Calculated properties

[r²SCAN] Au at the Σ5 (210)[001] symmetric tilt grain boundary in fcc Cu, substituting on the most open Cu site, one solute atom per 0.86 nm² (remark: this method missed its lab check): ΔE_seg (bulk Cu substitutional reference, negative = exothermic segregation) = -0.61 eV